Simulation summary

Within PBE0-D3(BJ)//ωB97X-D3(BJ), the dissociation of an isolated SiCl3(OCH2CF3) molecule into SiCl2(OCH2CF3) and Cl⁻ upon capture of a free electron (remark: not checked against measurements) is found to have a reaction threshold energy from thermochemistry at 0 K of 1.15 eV. the reaction NiCl* → Ni* + Cl* on Al/Ni-terminated NiAl(110) precovered with 6.4 CH per nm² (0.94 nm² cell) was studied in rev-vdW-DF2 (remark: this method missed its lab check on clean surfaces' barriers; the surface itself rearranges; the layer rearranges into a lower form than its reference; the layer has a lower arrangement that the search missed; counts from the reactant's rearranged layer), where its intrinsic activation energy of the surface step, from the adsorbed reactant equals 0.30 eV. Within CCSD(T)//ωB97X-D3(BJ), the dissociative (e,2e) reaction of gas-phase LaS leading to S⁺ and atomic La (remark: not checked against measurements; includes a large, rough spin-orbit shift; spin-contaminated; an atom's spin-orbit lowering may be too small) is found to have a reaction threshold energy from thermochemistry at 0 K of 15.95 eV. the reaction [Ni(NH2OH)(H2O)5]²⁺ ⇌ [Ni(NH2O)(H2O)5]⁺ + H⁺ in aqueous solution (ligand, in any protonation state: hydroxylamine) was studied in ωB97M-V/SMD//B3LYP-D4 with no outer waters and a literature proton hydration energy (remark: this method missed its lab check; the method's mean absolute error on like measurements is 4.1 log units), where its dissociation constant (pKa, 25 °C) equals 10.3 and its ΔG° of reaction at 25 °C equals 58.6 kJ/mol.